First-principles data

According to r2SCAN+U+rVV10, MnRuBr6 in P312 (remark: the magnetic order is undecided) has a largest local moment of 4.45 μ_B, a saturation magnetization of 0.16 T, a spin polarization ratio at the Fermi energy (absolute value) of 100 % and a magnetic energy difference ΔE = E_other − EFM (lowest-energy other order) of -45 meV per magnetic atom.